Simulation summary

* B interstitial located at the Sigma 5 (310)[001] symmetric tilt boundary in fluorite CoSi2, 1 solute atom per 0.89 nm²: DFT-r2SCAN (remark: not checked against measurements; the host has moments that may be an artifact; the fracture surfaces are metastable) free-surface minus interface segregation energy per solute atom (Rice-Wang, negative = embrittling), with the solute at its as-cleaved surface site 0.10 eV, work of separation with solute minus that without, per area (solute not moved to another surface site after cleavage) 0.02 J/m2, free surface segregation energy of an interstitial solute relative to bulk CoSi2, solute left in place on cleaving (< 0 when bound) -2.59 eV
* Σ5 (310)[001] symmetric tilt coincidence-site-lattice boundary in CsCl-type IrAl with Cu occupying the Ir site, 1 solute atom per 0.85 nm²: DFT-PBEsol (remark: not checked against measurements) Rice-Wang ΔW_sep per solute, most favorable free-surface site on either side of the fracture (< 0 embrittling) -0.21 eV
* O solute atom at the [1-10]-axis Σ11 symmetric tilt CSL boundary on the (113) plane of fcc Al, 1 solute atom per 0.93 nm²: RPBE (remark: only its sign in r2SCAN was checked against measurements) free-surface minus interface segregation energy per solute atom (Rice-Wang, negative = embrittling), with the solute at its as-cleaved surface site -0.50 eV
* W on the Al sublattice at the Σ5 (310)[001] symmetric tilt GB of Cu3Au-type Al3Sc, 1 solute atom per 1.06 nm²: RPBE (remark: not checked against measurements) free-surface minus interface segregation energy per solute atom (Rice-Wang, negative = embrittling), with the solute at its as-cleaved surface site 1.03 eV
* interstitial N segregated to the NiAl(110)/α-quartz SiO2(0001) interface with O termination of the SiO2, interfacial solute density of one atom per 1.74 nm², 15:8 surface cells in coincidence at 30°, SiO2 side strained by 2.9% and 0.8%: DFT-PBEsol (remark: the same calculation in r2SCAN missed its lab check; an idealized interface, with no sites tried inside the SiO2; the partner has distorted; the fracture surfaces are metastable; the conductor would break within itself first; the bare oxygen-rich face may have a lower form) Rice-Wang embrittlement energy per solute atom, signed negative for embrittlers and positive for cohesion enhancers, solute ending up on the NiAl fracture surface -0.12 eV
* Al segregant at the Ti-terminated Mo(110)/TiN(111) coincidence interface, interfacial solute density of one atom per 0.98 nm², 14:13 surface cells in coincidence at 0.8°, TiN side strained by 0.2% and -2.7%: DFT-r2SCAN (remark: this method missed its lab check; an idealized interface, with no sites tried inside the TiN) Rice-Wang embrittlement energy per solute atom, signed negative for embrittlers and positive for cohesion enhancers, solute ending up on the TiN fracture surface 0.79 eV, change in interfacial work of separation ΔW_sep per area, solute on the TiN side after fracture 0.13 J/m2
* Σ5 (310)[001] symmetric tilt coincidence-site-lattice boundary in CsCl-type NiAl with Mo occupying the Ni site, 1 solute atom per 0.78 nm²: RPBE (remark: not checked against measurements) Rice-Wang ΔW_sep per solute, most favorable free-surface site on either side of the fracture (< 0 embrittling) 0.35 eV
* interstitial C at the metastable form of the coincidence interface of NiAl(110) with N-terminated wurtzite AlN(000-1), interfacial solute density of one atom per 0.93 nm², 8:11 surface cells in coincidence at 12.4°, AlN side strained by 3.7% and -2.7%: RPBE (remark: the same calculation in r2SCAN missed its lab check; an idealized interface, with no sites tried inside the AlN; the clean interface may be only metastable; the conductor would break within itself first; the fracture surfaces are metastable) Rice-Wang embrittlement energy per solute atom, signed negative for embrittlers and positive for cohesion enhancers, solute ending up on the NiAl fracture surface -0.05 eV
* Cl substituting for Ni at the coincidence interface of NiAl(110) with Ta-terminated WC-type TaN(0001), one solute atom per 1.51 nm², matched at 13:20 surface cells, rotated by 16.1°, TaN strained by 1.5% and -0.6%: RPBE (remark: the same calculation in r2SCAN missed its lab check; an idealized interface, with no sites tried inside the TaN; the conductor would break within itself first) Rice-Wang embrittlement energy per solute atom, signed negative for embrittlers and positive for cohesion enhancers, solute ending up on the TaN fracture surface -4.40 eV
* Co at the (10-11)[1-210] symmetric tilt grain boundary in hcp Ru, one solute atom per 0.66 nm²: DFT-PBEsol (remark: only its sign in r2SCAN was checked against measurements) Rice-Wang ΔW_sep per solute, most favorable free-surface site on either side of the fracture (< 0 embrittling) 0.16 eV
* F in an interstitial site at the NiAl(110)–Ru(0001) coincidence boundary, one impurity atom per 0.93 nm², near-coincidence match of 8:15 surface cells, in-plane rotation 30°, misfit accommodated by straining the ruthenium -0.2% and -2.2%: RPBE (remark: the same calculation in r2SCAN missed its lab check; an idealized interface, with no sites tried inside the Ru; the conductor would break within itself first) Rice-Wang embrittlement energy per solute atom, signed negative for embrittlers and positive for cohesion enhancers, solute ending up on the NiAl fracture surface -3.04 eV
* Mn at the Σ11 (113)[1-10] symmetric tilt grain boundary in bcc Mo, 1 solute atom per 0.99 nm²: DFT-r2SCAN (remark: only its sign was checked against measurements) Rice-Wang ΔW_sep per solute, most favorable free-surface site on either side of the fracture (< 0 embrittling) -0.33 eV, change in the Griffith work of interfacial separation due to the solute (most stable site on either fracture surface) -0.05 J/m2
* Bi-doped Cu Σ5 (310)[001] symmetric tilt grain boundary (fcc), 1 solute atom per 0.81 nm²: RPBE (remark: only its sign in r2SCAN was checked against measurements) free-surface minus interface segregation energy per solute atom (Rice-Wang, negative = embrittling), with the solute at its as-cleaved surface site -0.90 eV
* Co solute atom at the [1-10]-axis Σ11 symmetric tilt CSL boundary on the (113) plane of fcc Rh, 1 solute atom per 0.84 nm²: DFT-r2SCAN (remark: only its sign was checked against measurements) free-surface minus interface segregation energy per solute atom (Rice-Wang, negative = embrittling), with the solute at its as-cleaved surface site -0.13 eV, work of separation with solute minus that without, per area (solute not moved to another surface site after cleavage) -0.02 J/m2
* bismuth at the coincidence-lattice interface of copper (111) with the tantalum-terminated (0001) face of WC-type TaN, interfacial solute density of one atom per 0.66 nm², 4:3 surface cells in coincidence at 30°, TaN side strained by -0.6% and -0.6%: RPBE (remark: the same calculation in r2SCAN missed its lab check; an idealized interface, with no sites tried inside the TaN; the conductor would break within itself first) Rice-Wang embrittlement energy per solute atom, signed negative for embrittlers and positive for cohesion enhancers, solute ending up on the TaN fracture surface -3.32 eV
* B at the Σ5 (310)[001] symmetric tilt grain boundary in bcc W, one solute atom per 0.79 nm²: RPBE (remark: only its sign in r2SCAN was checked against measurements) Rice-Wang ΔW_sep per solute, most favorable free-surface site on either side of the fracture (< 0 embrittling) 0.44 eV
* S substituting for Al at the metastable form of the coincidence interface of Al-terminated θ-CuAl2(001) with Ta-terminated WC-type TaN(0001), interfacial solute density of one atom per 1.08 nm², 3:15 surface cells in coincidence at 15°, TaN side strained by 0.1% and -3.7%: DFT-r2SCAN (remark: this method missed its lab check; an idealized interface, with no sites tried inside the TaN; the clean interface may be only metastable; the fracture surfaces are metastable; the host has moments that may be an artifact; the conductor would break within itself first) Rice-Wang embrittlement energy per solute atom, signed negative for embrittlers and positive for cohesion enhancers, solute ending up on the TaN fracture surface -3.74 eV, change in interfacial work of separation ΔW_sep per area, solute on the TaN side after fracture -0.55 J/m2
* C54 TiSi2 with Sn substituted on Si sites at the (011) twin boundary, Γ = 1/1.13 atoms/nm², orthorhombic axes labelled so that a < b < c: DFT-r2SCAN (remark: not checked against measurements) Rice-Wang ΔW_sep per solute, most favorable free-surface site on either side of the fracture (< 0 embrittling) -1.62 eV, change in the Griffith work of interfacial separation due to the solute (most stable site on either fracture surface) -0.23 J/m2, solute segregation energy to the free surface of TiSi2, substitutional bulk reference, most favourable site on either fracture surface (negative favours segregation) -1.73 eV
* Ti at the coincidence interface of Cu(111) with Ti(0001), one impurity atom per 0.66 nm², near-coincidence match of 4:3 surface cells, in-plane rotation 30°, misfit accommodated by straining the titanium -0.6% and -0.6%: DFT-PBEsol (remark: the same calculation in r2SCAN missed its lab check; an idealized interface, with no sites tried inside the Ti; the conductor would break within itself first) Rice-Wang change in work of separation per solute atom, solute on the Cu fracture surface (negative if embrittling) 0.05 eV
* Mn substituting for Rh at the Σ3 (111)[1-10] symmetric tilt grain boundary in RhAl with the CsCl structure, 1 solute atom per 0.61 nm²: DFT-r2SCAN (remark: not checked against measurements; the fracture surfaces are metastable) Rice-Wang ΔW_sep per solute, most favorable free-surface site on either side of the fracture (< 0 embrittling) -1.42 eV, change in the Griffith work of interfacial separation due to the solute (most stable site on either fracture surface) -0.37 J/m2, solute segregation energy to the free surface of RhAl, substitutional bulk reference, most favourable site on either fracture surface (negative favours segregation) -1.82 eV
* Cu substituting for Al at the coincidence interface of RuAl(110) with Ti-terminated TiN(111), one solute atom per 1.64 nm², matched at 13:21 surface cells, rotated by 11.3°, TiN strained by 1.7% and -1.2%: DFT-r2SCAN (remark: this method missed its lab check; an idealized interface, with no sites tried inside the TiN; the conductor would break within itself first) Rice-Wang embrittlement energy per solute atom, signed negative for embrittlers and positive for cohesion enhancers, solute ending up on the TiN fracture surface 1.48 eV, change in interfacial work of separation ΔW_sep per area, solute on the TiN side after fracture 0.14 J/m2
* Cl at the Mo(110)/Ru(0001) coincidence interface, one impurity atom per 1.05 nm², near-coincidence match of 15:16 surface cells, in-plane rotation 24.7°, misfit accommodated by straining the ruthenium 3% and 0.9%: DFT-r2SCAN (remark: this method missed its lab check; an idealized interface, with no sites tried inside the Ru) Rice-Wang change in work of separation per solute atom, solute on the Mo fracture surface (negative if embrittling) -4.92 eV, Δ(2γ_int), solute on the Mo fracture surface -0.75 J/m2
* Ta at the coincidence-lattice interface between Cu(111) and Si-terminated 3C-SiC(111), interfacial solute density of one atom per 0.72 nm², 13:9 surface cells in coincidence at 13.9°, SiC side strained by -1.4% and -1.4%: RPBE (remark: the same calculation in r2SCAN missed its lab check; an idealized interface, with no sites tried inside the SiC; the conductor would break within itself first) Rice-Wang change in work of separation per solute atom, solute on the Cu fracture surface (negative if embrittling) 0.76 eV
* Cl at the Rh(111)/Ti(0001) coincidence interface, one impurity atom per 1.00 nm², near-coincidence match of 16:13 surface cells, in-plane rotation 13.9°, misfit accommodated by straining the titanium 1.6% and 1.6%: DFT-PBEsol (remark: the same calculation in r2SCAN missed its lab check; an idealized interface, with no sites tried inside the Ti; a lower, rearranged form isn't counted; the conductor would break within itself first) Rice-Wang change in work of separation per solute atom, solute on the Ti fracture surface (negative if embrittling) -5.48 eV